When the aqueous conversion of [SnF(OH)(H2O)2] (seesaw, singlet) to [SnF(OH)(H2O)] (trigonal pyramidal, singlet) (balanced by liquid water) is calculated with LC-ωPBE-D3(BJ)/SMD//B3LYP-D4 with no outer waters (remark: not checked against measurements), the standard Gibbs free energy change at 25 °C is -9.7 kJ/mol.

We ran r2SCAN on Mg_i in amorphous W2C (inserted into the largest voids, then relaxed, average over sites) (remark: this method missed its lab check; a learned potential made the glass; single hops understate the barrier to diffusion) and found that its lowest barrier for a single hop is 2.94 eV and its solution energy at the saddle point of the lowest-barrier hop, relative to bulk Mg is 3.74 eV.